compound & case & functional & remark & result \\
\hline
non-crystalline Al₂O₃ carrying 7.2 fluorine atoms per nm² of surface & surface Al atom (bonded to 4 O and F, and to F of the adsorbate; 1.7 Å below the adsorbate-free surface's top heavy atom) beside intact adsorbed XeF2, surface concentration Γ = 0.90 nm⁻² & r²SCAN ΔSCF on r²SCAN+rVV10 geometries & its lab check passed, but had no case like this; one small patch, and a learned potential made the glass; the surface is metastable, as it has a lower form; its calibration, in a metal, may not carry over; at best metastable, as a reacted form is lower & core-level Al 2p3/2 binding energy (from the vacuum level of the adsorbate-free surface, calibrated to one measured line) 81.93 eV \\
clean NiAl(110) & surface Al atom (bonded to 6 Ni and 3 Al, and to Cl of the adsorbate; 0.1 Å above the adsorbate-free surface's top heavy atom; one of 4 alike) beside intact adsorbed ZrCl4, surface concentration Γ = 1.08 nm⁻² & PBEsol ΔSCF on r²SCAN+rVV10 geometries & its lab check passed, but had no case like this; its calibration, in a metal, may not carry over & core-level Al 2p3/2 binding energy (from the Fermi level, calibrated to one measured line) 72.82 eV \\
clean RuAl(110) & surface Al atom (bonded to 6 Ru and Al, and to N of the adsorbate; level with the adsorbate-free surface's top heavy atom) beside reacted NF3 (split into N (on Al and Ru) and 3 × F (on Al and Ru)), surface concentration Γ = 1.00 nm⁻² & RPBE ΔSCF on r²SCAN+rVV10 geometries & its lab check passed, but had no case like this; its calibration, in a metal, may not carry over; other products may be lower & core-level Al 2p3/2 binding energy (from the Fermi level, calibrated to one measured line) 72.29 eV \\
bare Al(111) surface & surface Al atom (bonded to 6 Al, and to F of the adsorbate; 0.4 Å above the adsorbate-free surface's top heavy atom) beside reacted CF2 (split into CF (on Al) and F (on Al)), surface concentration Γ = 0.91 nm⁻² & PBEsol ΔSCF on r²SCAN+rVV10 geometries & its lab check passed, but had no case like this; other products may be lower & core-level Al 2p3/2 binding energy (from the Fermi level, calibrated to one measured line) 72.94 eV; core-level Al 2p3/2 binding-energy shift (relative to the substrate's own line) 0.29 eV \\
clean AlN(10-10) & surface Al atom (bonded to 3 N, and to F of the adsorbate; 0.1 Å above the adsorbate-free surface's top heavy atom; one of 2 alike) beside reacted NF3 (split into N (on N) and 3 × F (on Al)), surface concentration Γ = 1.08 nm⁻² & HSE06 ΔSCF on r²SCAN+rVV10 geometries & its lab check passed, but had no case like this; its calibration, in a metal, may not carry over; other products may be lower & core-level Al 2p3/2 binding energy (from the vacuum level of the adsorbate-free surface, calibrated to one measured line) 78.08 eV \\
bare Ir(111) surface & Al atom (bonded to 2 C and Cl, and to 3 Ir of the surface) of intact adsorbed AlMe2Cl, surface concentration Γ = 0.98 nm⁻² & r²SCAN ΔSCF on r²SCAN+rVV10 geometries & its lab check passed, but had no case like this; partly dissociated, with a bond stretched by over 18%; its calibration, in a metal, may not carry over & core-level Al 2p3/2 binding energy (from the Fermi level, calibrated to one measured line) 72.93 eV \\
amorphous SiO₂ surface at a coverage of 4.1 OH per nm² & Al atom (bonded to 3 Cl, and to O of the surface) of intact adsorbed AlCl3, surface concentration Γ = 0.69 nm⁻² & r²SCAN ΔSCF on r²SCAN+rVV10 geometries & its lab check passed, but had no case like this; one small patch, and a learned potential made the glass; the surface is metastable, as it has a lower form; its calibration, in a metal, may not carry over & core-level Al 2p3/2 binding energy (from the vacuum level of the adsorbate-free surface, calibrated to one measured line) 81.13 eV \\
TiN(111) with a complete O monolayer at the would-be N positions and 1/3 ML of H bound to O & Al atom (bonded to 3 C, and to O of the surface) of intact adsorbed AlEt3, surface concentration Γ = 1.08 nm⁻² & r²SCAN ΔSCF on r²SCAN+rVV10 geometries & its lab check passed, but had no case like this; an idealized termination; its calibration, in a metal, may not carry over & core-level Al 2p3/2 binding energy (from the Fermi level, calibrated to one measured line) 72.62 eV \\
bare Cu(111) surface & Al atom (in Al2Cl5; bonded to 3 Cl, and to 3 Cu of the surface; one of 2 alike) of reacted Al2Cl6 (split into Al2Cl5 (on Cu) and Cl (on Cu)), surface concentration Γ = 1.14 nm⁻² & r²SCAN ΔSCF on r²SCAN+rVV10 geometries & its lab check passed, but had no case like this; its calibration, in a metal, may not carry over; other products may be lower & core-level Al 2p3/2 binding energy (from the Fermi level, calibrated to one measured line) 74.12 eV \\
gaseous trihydrido(trimethylamine)aluminium (AlH3(NMe3)) & Al atom (bonded to 3 H and N), isolated molecular species & PBEsol ΔSCF on r²SCAN+rVV10 geometries & its lab check passed, but lacked some of these elements; its calibration, in a metal, may not carry over & core-level Al 2p3/2 binding energy (from the vacuum level, calibrated to one measured line) 78.43 eV \\